Simulation summary

An interstitial hydrogen atom (H_i) in sinoite (Si2N2O) (charge 0, spin 1/2, about Cs symmetry, nucleus: Si with 1 O at 1.62 Å and 3 N at 1.72 to 1.73 Å, 3.32 Å from the atom with the most spin, mean of 2 alike) was studied in HSE06 (remark: this charge is never the stable one), where its net spin on the atom (in its Voronoi cell) equals 0.000 electrons.
Within HSE06, an interstitial iron atom (Fe_i) in wurtzite GaN (in its lowest form at each charge) (remark: not checked against measurements) is found to have a change in formation energy at a hydrostatic volume change of -1.5% (charge +1, Fermi level at the valence band top) of 216 meV, a change in formation energy at a hydrostatic volume change of +1.5% (charge +1, Fermi level at the valence band top) of -208 meV, a change in formation energy at -2% biaxial strain in the (001) plane (charge +1, Fermi level at the valence band top) of 576 meV, a change in formation energy at +2% biaxial strain in the (001) plane (charge +1, Fermi level at the valence band top) of -403 meV, a change in formation energy at -1% strain under uniaxial stress along [100] in the most favourable orientation (charge +1, Fermi level at the valence band top) of 130 meV and a change in formation energy at +1% strain under uniaxial stress along [100] in the most favourable orientation (charge +1, Fermi level at the valence band top) of -60 meV.
Within transition-state theory on r²SCAN+rVV10, the reaction [C2H5O]* + MoO2Cl2 → Cl* + [C2H5O]MoO2Cl at a full inhibitor layer of ethanol (bound by EtOH → C2H5O* + H*; 5.1 per nm²) on bare C54-TiSi2(001) (1.57 nm² cell, gas at 10 Pa) (remark: not checked against measurements; other bonds change too; the slab has a lower form; with estimated vibrations) is found to have a Arrhenius activation energy of desorption of the gaseous product (400 °C) of 0.81 eV, a log10 of the prefactor of desorption of the gaseous product in s⁻¹ (400 °C) of 19.1 and a log10 of the rate constant of desorption of the gaseous product in s⁻¹ (400 °C) of 13.0.
Within HSE06+rVV10 on r²SCAN+rVV10 geometries, Na adatom on substrate-free graphene with a V_2 (divacancy) defect (remark: the same calculation in r2SCAN+rVV10 missed its lab check) is found to have a binding energy (at its deepest site, against the free atom, positive if bound) of 1.95 eV, an energy relative to the free atom (at the transition state for passing through) of 2.30 eV, an energy relative to an adatom on the pristine sheet (at its deepest site) of -1.15 eV and an energy relative to an adatom on the pristine sheet (at the transition state for passing through) of 3.10 eV.
A Ga atom (bonded to 4 O; 2.95 Å from the defect) at interstitial H (charge -1; as a hydroxyl; nearest metals Zn at 2.5 Å, Zn at 2.6 Å, Zn at 2.6 Å, In at 2.9 Å and In at 2.9 Å) in non-crystalline In–Ga–Zn oxide with [In]:[Ga]:[Zn] = 5:1:3 was studied in HSE06 on r²SCAN geometries (remark: such values missed their lab check; a learned potential made the glass; metals trap two of the electrons, and in HSE06 such forms are almost never as stable as charge +1; includes a lasting rearrangement of the glass), where its quadrupole coupling C_Q of ⁷¹Ga equals -13.2 MHz.
Within r²SCAN+rVV10, polar orthorhombic (Pca21) Hf0.5Zr0.5O2 with Y on 6.25% of the cation sites and compensating vacancies on 1.56% of the O sites ((111) film at +1% biaxial strain, one quasi-random Hf15Zr15Y2O63 cell, single domain, axis 1 the long one and 3 along the polarization as counted from fluorite) is found to have a clamped-ion piezoelectric constant e33 of 0.59 C/m², an internal-strain part of the piezoelectric constant e33 of -1.85 C/m² and a clamped-ion elastic constant C33 of 420 GPa.
The etch step (*Si)SiF3 + HF(g) → *SiH + SiF4(g) (HF breaking the last Si-Si back bond; once the site has reacted with 2 F2) on Si(110), with one F on each top Si atom (1.25 nm² cell) was studied in RPBE//r²SCAN+rVV10 (remark: not checked against measurements), where its adsorption energy before reaction (negative if bound) equals 0.05 eV.
Within LDA, perovskite CaTiO3 with 6 Hf for Ti in 8 formula units (one quasi-random cell, stress-free) (remark: not checked against measurements) is found to have an energy relative to 0.25 perovskite CaTiO3 + 0.75 perovskite CaHfO3 of 55.8 meV per formula unit.
N substituting for Si in an off-center position in CaSi2 [R-3m, rhombohedral] (the 6c Si site whose nearest neighbor is Si at 2.43 Å) was studied in RPBE (remark: not checked against measurements; a host atom left its site as it relaxed), where its formation energy relative to that of N's most stable site (extreme Ca-rich limit, where a native defect costs no energy) equals 1.68 eV, its formation energy relative to that of N's most stable site (extreme Si-rich limit, where a native defect costs no energy) equals 2.80 eV and its formation energy relative to that of N's most stable site (chemical potentials midway between their two extremes) equals 2.24 eV.
The reaction N-H* + Ru(EtCp)2 → N-Ru(EtCp)* + EtCpH (Ru(EtCp)2 = bis(ethylcyclopentadienyl)ruthenium) at a full inhibitor layer of 2,2,6,6-tetramethyl-3,5-heptanedione (enol) (bound by Hthd + NH2* → C11H19O2* + NH3; 1.7 per nm²), less one molecule per cell, on a-Si3N4 with 4.3 NH2/nm² and 4.3 NH/nm² (1.16 nm² cell, gas at 10 Pa) was studied in transition-state theory on rev-vdW-DF2//r²SCAN+rVV10 (remark: not checked against measurements; crowded by its periodic images; its edge-sharing tetrahedra may be unusually reactive; one patch of a glass that a learned potential made; the reference layer relaxed to a lower form; the slab has a lower form; with estimated vibrations), where its Arrhenius activation energy of the reaction from the adsorbed state (250 °C) equals 2.35 eV, its log10 of the rate constant of the reaction from the adsorbed state in s⁻¹ (250 °C) equals -9.7 and its log10 of the forward rate per site in s⁻¹, ignoring the reverse reaction (250 °C) equals -16.1.
An O atom (neighbours Ga at 1.86 Å (which has 4 O), Zn at 1.97 Å (4 O), Zn at 2.09 Å (5 O); H at 2.10 Å; 2.09 Å from the defect) at an O vacancy holding two H (charge +1; as two H on metals; the missing O was bonded to 2 Ga and 2 Zn; nearest metals Ga at 2.2 Å, Zn at 2.4 Å, Ga at 2.4 Å, Zn at 2.6 Å and Ga at 3.6 Å) in gallium zinc oxide (amorphous, 2 Ga per 1 Zn) was studied in HSE06 on r²SCAN geometries (remark: a learned potential made the glass; this form is never the stable one in HSE06), where its isotropic ¹⁷O hyperfine coupling equals -43.0 MHz, its principal ¹⁷O hyperfine value (smallest in size) equals -13.0 MHz, its principal ¹⁷O hyperfine value (middle in size) equals -14.0 MHz and its principal ¹⁷O hyperfine value (largest in size) equals -102 MHz.
gaseous GeMe3(OPh) (name: trimethyl(phenoxy)germane) was studied in ωB97M-V//ωB97X-D3(BJ), where its change in the cation's energy on relaxing from the neutral's geometry equals -0.71 eV.
an unsupported (001) nanosheet comprising 6 cationic layers of m-ZrO2 (P21/c) (with 1 × (O added as a peroxide) on each face per 27 Å² cell) was studied in r²SCAN+rVV10 (remark: not checked against measurements; the k-mesh can miss a band edge), where its electron affinity (from the bulk band edge, mean of both faces) equals 3.42 eV.
atomic F adsorbed on bare W(110) (coverage 0.88 per nm²) was studied in rev-vdW-DF2 (remark: the same calculation in r2SCAN+rVV10 missed its lab check), where its adsorption energy (negative if bound) equals -5.08 eV and its adsorption energy (against half a free F2 molecule) equals -3.90 eV.
Within HSE06, a-In-Ga-Zn-O (In:Ga:Zn = 1:2:1) containing an O_i defect (at a site where it rests at charge 0 as a peroxide ion, with O bonded to Ga at 1.97 Å, Zn at 2.06 Å, and O bonded to In at 2.15 Å, In at 2.16 Å) (remark: a learned potential made the glass; not checked against measurements, and a related check on crystals missed; a single hole may be bound too weakly; one site in one model) is found to have an effective correlation energy U of -1.43 eV.
Within r²SCAN, an O atom (bonded to 4 Zn; 2.97 Å from the defect) at interstitial H (charge -1; as H on metal; nearest metals Zn at 1.6 Å, Zn at 1.9 Å, Zn at 2.4 Å, Zn at 2.4 Å and Zn at 2.9 Å) in amorphous In-Zn oxide (In:Zn = 1:5) (remark: such values missed their lab check; a learned potential made the glass; usually not the lowest form at this charge) is found to have a quadrupole coupling C_Q of ¹⁷O of -1.99 MHz and a field-gradient asymmetry η of 0.70.